Calculated properties

Calculations on a neutral S-on-Pt antisite in PtSTe (C2/m) (36-atom cell) with r2SCAN+rVV10 yield an average displacement of first-nearest-neighbor atoms away from the defect site of 0.102 Å and a maximum host-atom displacement of 0.203 Å. Calculations on a neutral In vacancy in YPd9In2 (P4/mmm, tetragonal) (24-atom cell) with r²SCAN yield an average displacement of first-nearest-neighbor atoms away from the defect site of -0.037 Å and a maximum host-atom displacement of 0.090 Å. Calculations on a neutral Mg vacancy (site 3 of 3) in Mg6VZnO8 (P4/mmm, tetragonal) (32-atom cell) with HSE yield an average displacement of first-nearest-neighbor atoms away from the defect site of 0.111 Å and a maximum host-atom displacement of 0.187 Å. With r2SCAN+D3(BJ), we obtain for a neutral Se-on-S antisite defect (next to 2 Hf and 1 Ti) in HfTiS2Se2 (Pm, monoclinic) (24-atom cell) an average displacement of first-nearest-neighbor atoms away from the defect site of 0.022 Å and a maximum host-atom displacement of 0.030 Å. Calculations on a neutral Ge vacancy (site 2 of 7) in Ge7Si (Pm, monoclinic) (32-atom cell) with r²SCAN yield an average displacement of first-nearest-neighbor atoms away from the defect site of -0.283 Å and a maximum host-atom displacement of 0.435 Å. Calculations on a neutral Ni vacancy (site 4 of 4) in RhCoNi4Al6 (Pmm2, orthorhombic) (24-atom cell) with r²SCAN yield an average displacement of first-nearest-neighbor atoms away from the defect site of -0.065 Å and a maximum host-atom displacement of 0.086 Å. With r²SCAN, we obtain for a neutral Mg vacancy (site 2 of 3) in Mg3Cd5S8 (R3m, rhombohedral) (48-atom cell) an average displacement of first-nearest-neighbor atoms away from the defect site of 0.076 Å and a maximum host-atom displacement of 0.197 Å. Calculations on a neutral F vacancy (5-fold site) in Fr2ZnF5 (P4/mmm) (32-atom cell) with r²SCAN yield an average displacement of first-nearest-neighbor atoms away from the defect site of 0.229 Å and a maximum host-atom displacement of 0.260 Å.